{"compound": "wurtzite ZnO", "space_group": "P6₃mc", "system": "In replacing Zn (In_Zn), defect charge of +1", "method": "r²SCAN", "remark": "such values missed their lab check, which had only other elements", "average change in zinc 2p binding energy from its perfect-crystal value for 10 atoms 3.3 Å from the defect center (initial-state approximation) [eV]": 0.49}